First-principles data

| Compound | Case | Theory | Remark | net charge on Hf from ground-state IAO population analysis [e] |
|---|---|---|---|---|
| o-Hf₀.₅Zr₀.₅O₂(100) on a-Al₂O₃ | Hf atom (bonded to 6 O at 2.01 to 2.22 Å; 2.2 Å from the defect's centre; 1.1 Å into the orthorhombic Hf0.5Zr0.5O2 from the interface) at an O vacancy (charge +2; at the interface) in a stack | HSE06 | one small model of the interface; the alloy is an ordered stand-in | 1.65 |
| HfO2/SiO2 on Si(001) | Hf atom (bonded to 8 O at 2.08 to 2.46 Å; 2.1 Å into the amorphous HfO2 from the SiO2/HfO2 interface nearest the channel's upper face) in a stack | HSE06 | one small model of the interface | 1.54 |
| amorphous HfO2 on amorphous In2O3 | Hf atom (bonded to 6 O at 2.00 to 2.20 Å; 3.0 Å from the defect's centre; 0.5 Å into the amorphous HfO2 from the interface) at an O vacancy with added N (charge +5; 0.4 Å into the amorphous In2O3 from the interface) in a stack | HSE06 | one small model of the interface; includes a wider rearrangement of the stack; an unsure alignment; atoms move off their sites; the passivant doesn't stay bonded at the defect; a lower structure may be missing | 1.58 |